Within DFT (PBEsol), a single Pt adatom on a pseudomorphic Ag bilayer on Pt(111) (remark: the added element's arrangement is assumed) is found to have a minimum adatom–Ag distance at the TS of the lowest-barrier hop of 2.57 Å, an adatom height at the transition state of the easiest hop, relative to the clean surface's outermost atom of 1.97 Å, a q_Bader(TS), lowest-barrier hop of -0.35 e and a magnitude of the adatom's Hirshfeld spin moment at the transition state of the lowest-barrier hop of 0.00 μ_B.
Within r2SCAN+rVV10, a manganese adatom on silver (100) is found to have a minimum adatom–Ag distance at the TS of the lowest-barrier hop of 2.60 Å, an adatom height at the transition state of the easiest hop, relative to the clean surface's outermost atom of 2.07 Å, a q_Bader(TS), lowest-barrier hop of 0.51 e and a magnitude of the adatom's Hirshfeld spin moment at the transition state of the lowest-barrier hop of 5.19 μ_B.
Within r2SCAN+rVV10, a single Co atom adsorbed on a pseudomorphic Ag bilayer on Ru(0001) (remark: a lower site may have been missed; the adatom is metastable, as it's lower once it enters or rearranges the surface; the adatom is partly embedded, or the surface buckles under it; the added element's arrangement is assumed) is found to have a d_min(adatom–Ag) at the lowest-energy adsorption site of 2.52 Å, an adsorption height at the most stable site, measured from the clean surface's topmost atom of 1.93 Å, a Bader charge at the most stable site of 0.24 e and an absolute Hirshfeld spin moment of the adatom at its most stable site of 2.12 μ_B.
Within r2SCAN+rVV10, a single Co atom adsorbed on a pseudomorphic Ag bilayer on Mo(110) (remark: a lower site may have been missed; the added element's arrangement is assumed) is found to have a d_min(adatom–Ag) at the lowest-energy adsorption site of 2.60 Å, an adsorption height at the most stable site, measured from the clean surface's topmost atom of 1.78 Å, a Bader charge at the most stable site of 0.22 e and an absolute Hirshfeld spin moment of the adatom at its most stable site of 2.17 μ_B.